First-principles data

Crystal	Functional	Remark	Thermal conductivity (Allen-Feldman, 300 K) [W/(m·K)]	Thermal diffusivity a (T = 300 K) [mm²/s]
amorphous (Al2O3)0.351(SiO2)0.473(HfO2)0.176	r²SCAN+rVV10	a learned potential made the glass; this method failed its lab check; its conductivities tend to be low	0.957	0.444
amorphous (ZnO)0.75(SiO2)0.17(SnO2)0.08	r²SCAN+rVV10	a learned potential made the glass; this method failed its lab check; its conductivities tend to be low	0.707	0.280
amorphous (Al2O3)0.6(HfO2)0.16(ZrO2)0.16(SiO2)0.08	r²SCAN+rVV10	a learned potential made the glass; this method failed its lab check; its conductivities tend to be low	1.14	0.470
amorphous C91H9 (2.639 g/cc)	r²SCAN+rVV10	a learned potential made the glass; this method failed its lab check; its conductivities tend to be low	1.88	0.974
amorphous Hf0.52Sc0.24Si0.17Al0.07O0.738N0.738	r²SCAN+rVV10	a learned potential made the glass; this method failed its lab check; its conductivities tend to be low	0.777	0.324
amorphous ZrO2	r²SCAN+rVV10	a learned potential made the glass; this method failed its lab check; its conductivities tend to be low	1.07	0.420
amorphous Sb46Te54	r²SCAN+rVV10	a learned potential made the glass; this method failed its lab check; its conductivities tend to be low	0.161	0.140
amorphous (HfO2)0.416(La2O3)0.195(SiO2)0.286(Al2O3)0.104	r²SCAN+rVV10	a learned potential made the glass; this method failed its lab check; its conductivities tend to be low	0.679	0.309
amorphous B37N31Si17H15 (2.636 g/cc)	r²SCAN+rVV10	a learned potential made the glass; this method failed its lab check; its conductivities tend to be low	1.21	0.535
amorphous Sb49Te32S19	r²SCAN+rVV10	a learned potential made the glass; this method failed its lab check; its conductivities tend to be low	0.162	0.131
amorphous Ga7Sb17Se76	r²SCAN+rVV10	a learned potential made the glass; this method failed its lab check; its conductivities tend to be low	0.147	0.110
amorphous Si66N34 (at.%, 3.3 g/cc)	r²SCAN+rVV10	a learned potential made the glass; the glass is under strong stress; this method failed its lab check; its conductivities tend to be low	1.05	0.456